First-principles data

crystal & case & theory & remark & log10 of the equilibrium fractional coverage of the molecular (non-dissociated) precursor state at 250 °C, ignoring its reactions \\
\hline
chlorinated m-HfO$_{2}$(-111) (2.3 terminal Cl/nm², 6.9 bridging Cl/nm²) & RuO4 adsorbed, A = 1.31 nm², P = 10 Pa & transition-state theory on rev-vdW-DF2//r2SCAN+rVV10 & not checked against measurements; includes the strain of a crowded layer & -9.2 \\
bare W(110) & dimethylbis(methylcyclopentadienyl)hafnium adsorbed on a full inhibitor layer of acetic acid (bound by AcOH → C2H3O2* + ½ H2; 7.4 per nm²), less one molecule per cell,, 1.48 nm² cell, gas at 10 Pa & transition-state theory on rev-vdW-DF2//r2SCAN+rVV10 & not checked against measurements; its electronic state is in doubt; with estimated vibrations & -11.7 \\
bare TiN(100) & Mo(CO)6 adsorbed on a full inhibitor layer of hexanethiol (bound by HexSH → C6H13S* + ½ H2; 5.6 per nm²), 1.78 nm² cell, gas at 10 Pa & transition-state theory on optB88-vdW//r2SCAN+rVV10 & not checked against measurements; its electronic state is in doubt; with estimated vibrations & -9.3 \\